Simulation summary

BeHgZn2Te4 in P-4m2
functional: r2SCAN+D4
remark: doubtful: it includes the strain energy of another functional's geometry
heat of formation: -0.4 eV per atom

Ta3ZrW2 in P4/mmm, tetragonal, +1% uniaxial strain along [001]
functional: EAM (force field)
lowest zone-centre optic mode frequency (negative when imaginary): 78.10 1/cm

TaVIr2O8 in Immm, -0.5% biaxial strain in the (001) plane
functional: DFT (r2SCAN)
DOS near EF (about ±0.4 eV): 0.307 states/eV per atom
near-EF spin polarization: 24.52 %
largest on-site spin moment: 1.050 μ_B
elastic strain energy: 1.197 meV/atom
mean in-plane stress σ∥ (positive = tensile): -3.588 GPa

InGaAlSb3 in Cm
functional: DFT (PBEsol)
heat of formation: -0.1 eV per atom

Bi2CrAlO6 in R3, on the lattice of Bi2CrGaO6
functional: r2SCAN+rVV10
net magnetization: 0.3 Bohr magnetons per atom

GaAl4P5 in I-4m2, tetragonal
functional: DFT (r2SCAN)
remark: doubtful
average electron effective mass: 0.33 m0

CaZn2GaSi in I4mm
functional: DFT (PBEsol)
volumetric mass density: 5.013 g/cm^3
nearest-neighbor distance averaged over all atoms: 2.582 angstrom
lattice constant a: 4.097 angstrom
c: 10.61 angstrom
⟨dNN⟩ (Ca site, 16-fold coordination): 3.243 angstrom

SnGeSb2S5 in R3m, rhombohedral
functional: vdW-DF3-opt1
DOS near EF (about ±0.2 eV): 0.119 states/eV per atom